First-principles data

* Li2Ba2ZrSe3S2 [C2/m]: r2SCAN calculated density 4.453 g cm⁻³, ⟨d$_{NN}$⟩ 2.645 Å, a-axis lattice constant 14.02 Å, unit-cell parameter b 4.105 Å, cell parameter along the c axis 10.09 Å, conventional unit cell angle β 119.0 °